Fe1 Mo1 Ni1 Pt1 (space group #99); DFT (PBE); theoretical band-gap energy: 0.0 eV
Si2GeO6 (space group C2), +1.6% biaxial strain in the (010) plane, other dimensions held; r2SCAN meta-GGA; theoretical band-gap energy: 5.1 eV
aluminium trichloride (AlCl3), nanosheet, biaxial strain ε∥ = +1%; PBE0@PBE; theoretical band-gap energy: 7.9 eV
Ag1 Au1 Co1 Pb1 (space group #166), under an applied pressure of 5 GPa; DFT (PBE); theoretical band-gap energy: 0.0 eV